Within r2SCAN on HSE06 geometries, In on Hf's site in monoclinic HfO2 (space group P21/c) (charge 0, spin 1/2, about C1 symmetry, nucleus: Hf with 7 O at 2.05 to 2.25 Å, 2.11 Å from the atom with the most spin) (remark: a lower, rearranged state exists; the isotropic part lacks core polarization) is found to have an isotropic hyperfine coupling constant of ¹⁷⁷Hf of -15.7 MHz and a ¹⁷⁷Hf anisotropic hyperfine parameter b (A∥ = a + 2b) of -0.56 MHz.